First-principles data

hexagonal Y3WAl3Ge2 (No. 189) by DFT (r2SCAN) -> atomic volume 20.4 Å³ per atom
tetragonal LaAg5Cl8 (No. 82) by DFT (r2SCAN) -> r²SCAN energy gap without spin-orbit interaction 2.48 eV
monoclinic SrCuSn4 (No. 11) by DFT (r2SCAN) -> ρλ product along the least favorable axis 37.9 ×10⁻¹⁶ Ω m²
Ti3Ni7 (C2/m) by DFT (r2SCAN) -> mean Bader basin volume V_Bader of Ti 9.1 Å^3, mean Bader basin volume V_Bader of Ni 12.9 Å^3
monoclinic Sr2VO(PO4)2 (No. 9) by r2SCAN+U -> E_f -3.00 eV atom⁻¹
Ba2PuPoO6 (C2/m) by DFT (r2SCAN) -> magnetic moment 0.40 Bohr magnetons per atom
Cs3Al2P3 (P21/m) by r2SCAN with spin–orbit coupling -> spin splitting of the valence band 0.00 meV, valence-band spin-splitting coefficient α 0.00 eV Å, conduction-band spin splitting 0.00 meV, conduction band spin splitting parameter αc 0.00 eV Å
tetragonal Y4BiTe3 (No. 139) by r2SCAN+rVV10 -> atomic volume 29.5 Å³ per atom
YIn2GaI6 (R3) by r2SCAN+rVV10 -> principal component of the electric field gradient at the yttrium site 0.38 ×10²¹ V/m², yttrium electric field gradient (EFG) asymmetry parameter 0.00, principal component of the electric field gradient at the gallium site 0.70 ×10²¹ V/m², gallium electric field gradient (EFG) asymmetry parameter 0.00, magnitude of e²qQ/h at the Ga site 2.91 MHz, position of the highest-frequency peak in the gallium NQR spectrum 1.46 MHz
rhombohedral Na3PdSc3O8 (No. 166) by DFT (r2SCAN) -> E_f -2.61 eV atom⁻¹
CaBi2O4 (R-3m) by r2SCAN+rVV10 shifted to the HSE06 gap -> energy at which direct absorption first reaches 1 per micrometre 3.48 eV, computed optical absorption onset relative to Eg 0.27 eV, energy at which direct absorption first reaches 10 per micrometre 3.59 eV, α at 589 nm (direct transitions only) 0.00 per μm, ideal solar cell efficiency η (thickness L = 0.5 μm, direct absorption) 1.2 %
orthorhombic BaCd2S3 (No. 36) by r2SCAN+rVV10 -> closest Cd–S contact distance 2.52 Å, closest Ba–S contact distance 3.04 Å
In2SiSeS2 (P-1) by r2SCAN+rVV10 -> number of electrons in occupied 5s states per In atom 1.8, centroid of the occupied In 5s PDOS (E_VBM = 0) -3.22 eV, number of electrons in occupied 5p states per In atom 1.1, number of electrons in occupied 3p states per Si atom 2.2, number of electrons in occupied 4p states per Se atom 4.5, centroid of the occupied Se 4p PDOS (E_VBM = 0) -2.79 eV
Ag6AmF12 (P-1) by DFT (r2SCAN) -> magnetic moment 0.00 Bohr magnetons per atom
monoclinic BaIr2Sb2 (No. 11) by DFT (r2SCAN) -> ε″ (interband, 3 eV) 7.5, ε″ (interband, 5 eV) 8.1
monoclinic AgZnNi2F8 (No. 12) by r2SCAN+U -> mean local plus induced spin moment per Ag atom 1 Bohr magnetons, mean local plus induced spin moment per Ni atom 2 Bohr magnetons
rhombohedral GaRhO3 (No. 148) by DFT (r2SCAN) -> shear modulus of elasticity 92.0 GPa, Young modulus 244 GPa, lateral contraction ratio ν 0.33, D_calc 7.19 g/cm^3, incompressibility K 234 GPa, universal elastic anisotropy (AU) 0.94
orthorhombic MgCo6As2P2 (No. 38) by DFT (r2SCAN) -> number of electrons in occupied 3d states per Co atom 8.0, DOS-weighted average of E − EF over occupied Co 3d states -2.11 eV, number of electrons in occupied 4s states per As atom 1.6, DOS-weighted average of E − EF over occupied As 4s states -12.77 eV, number of electrons in occupied 4p states per As atom 3.8, DOS-weighted average of E − EF over occupied As 4p states -5.33 eV
cubic CuAuZnAl (No. 216) by DFT (r2SCAN) -> ε″ (interband, 0.5 eV) 23, ε″ (interband, 0.75 eV) 12, ε″ (interband, 1 eV) 4.6, ε″ (interband, 1.25 eV) 2.2, ε″ (interband, 1.5 eV) 13, ε″ (interband, 2 eV) 26
TaRhGa2 (P4/mmm) by DFT (r2SCAN) -> number of electrons in occupied 5d states per Ta atom 4.1, DOS-weighted average of E − EF over occupied Ta 5d states -2.64 eV, number of electrons in occupied 4d states per Rh atom 8.4, DOS-weighted average of E − EF over occupied Rh 4d states -3.04 eV, number of electrons in occupied 4s states per Ga atom 1.0, DOS-weighted average of E − EF over occupied Ga 4s states -7.87 eV
orthorhombic Ni2Pt5Si (No. 55) by DFT (r2SCAN) -> nickel 3d density of states at the Fermi energy per eV per nickel atom 0.79, platinum 5d density of states at the Fermi energy per eV per platinum atom 0.29, silicon 3p density of states at the Fermi energy per eV per silicon atom 0.13
monoclinic CoFe2(AsO4)2(OH)2·4H2O (No. 14) by r2SCAN+U -> E_f -1.33 eV atom⁻¹
monoclinic KVBrCl6 (No. 5) by r2SCAN+rVV10 shifted to the HSE06 gap -> real part of the refractive index for E ∥ b at 589 nm 1.82, n(589 nm) at 7° from c 1.94, 589 nm index of refraction with vibration direction approximately normal to (100) 2.33
monoclinic RbTl2SeF (No. 11) by r2SCAN+rVV10 -> energy separation ΔE to the next valence band 0.39 eV